Simulation summary

amorphous InGaZnO4 of low density (4.75 g/cm³), O atom (bonded to 1 In and 2 Zn; 3.60 Å from the defect) at an O vacancy holding one H (charge +1; as H on metal; the missing O was bonded to 2 In and 1 Ga; nearest metals Ga at 1.7 Å, In at 2.1 Å, Zn at 3.3 Å, In at 3.4 Å and In at 3.6 Å); HSE06 on r2SCAN geometries (remark: such values missed their lab check; a learned potential made the glass; includes a lasting rearrangement of the glass); ¹⁷O NMR quadrupolar coupling parameter C_Q: 3.82 MHz